Computed values

| Crystal | Space group | Case | Method | Result |
|---|---|---|---|---|
| Hf3Si3SbAs2 | C2/m | - | DFT (r2SCAN) | theoretical band gap 0.00 eV |
| rhombohedral lanthanum yttrium oxide | R$\bar{3}$ | - | hybrid DFT (HSE06) | theoretical minimum vertical gap between the valence and conduction bands 4.78 eV; theoretical E$_g$^SOC 4.76 eV; calculated density 5.54 g/cm^3; energy relative to the most stable decomposition products 33 meV per atom |
| monoclinic Ti$_{10}$NbV$_{17}$S$_{48}$ | C2/m | - | DFT (r2SCAN) | compression modulus 55 GPa |
| monoclinic ordered NaHf$_{0.75}$Ti$_{2.25}$N$_4$ | Pm | (101) face | DFT (r2SCAN) | specific surface energy 1.16 J/m2 |
| orthorhombic CrAlSi | Fdd2 | - | DFT (r2SCAN) | average volume per atom 12.7 Å³/atom |
| monoclinic ScTi$_8$O$_6$ | P2/m | (102) face | DFT (r2SCAN) | electron work function 3.54 eV |
| orthorhombic TaWReC$_2$N | Amm2 | - | DFT (r2SCAN) | calculated density 15.71 g/cm^3; energy relative to the most stable decomposition products 106 meV per atom; atomisation energy per atom 7.67 eV atom⁻¹; density of states at the Fermi level 0.30 per eV per atom |
| monoclinic Ni$_7$PdGa$_{16}$S$_{32}$ | C2/m | - | hybrid DFT (HSE06) | theoretical band gap 1.69 eV |
| orthorhombic MnRhGe | Ima2 | - | DFT (r2SCAN) | compression modulus 155 GPa |
| triclinic Tm$_2$V$_2$O$_7$ | P$\bar{1}$ | - | r2SCAN+U | ΔE$_f$ -3.23 eV atom⁻¹ |
| orthorhombic DyAl$_3$C$_3$ | Pnma | - | the study of doping limits (r2SCAN+rVV10, against HSE06's band edges) | depth of the n-type pinning level below the bottom of the conduction band -1.46 eV |
| tetragonal Mn$_4$RuSiB$_2$ | I4/mcm | - | DFT (r2SCAN) | largest site-resolved magnetic moment 2.73 Bohr magnetons; μ_0M_s 1.49 T; magnitude of the spin polarisation P at the Fermi energy 26 %; energy of the lowest non-ferromagnetic order relative to the ferromagnetic state 28 meV per magnetic atom |
| tetragonal Ti$_4$NiAg$_4$ | I4/mmm | - | DFT (r2SCAN) | ΔE$_f$ -0.11 eV atom⁻¹ |
| monoclinic Ni$_2$Mo$_3$O$_{12}$ | C2/c | - | r2SCAN+U | largest site-resolved magnetic moment 1.02 Bohr magnetons; μ_0M_s 0.00 T; energy of the lowest non-ferromagnetic order relative to the ferromagnetic state -2 meV per magnetic atom |
| La3NiBi | Pnma | (100) surface | DFT (r2SCAN) | electron work function 2.62 eV |
| rhombohedral KSc$_4$Zr$_4$Nb$_2$C$_9$F$_2$ | R3m | - | r2SCAN+rVV10 | average volume per atom 12.9 Å³/atom |